Simulation summary

formula  space group  method  remark  result
CsNi8Cu12Te4  P4/mmm  r2SCAN+rVV10  -  magnetic moment per atom 0.00 μ_B/atom
Sc5Pt3 (0001) surface  P6_3/mcm  DFT (r2SCAN)  on (0001), C next to Sc, H to Pt  dissociative chemisorption energy of CH4 with fragments on neighbouring sites at the r²SCAN level -0.29 eV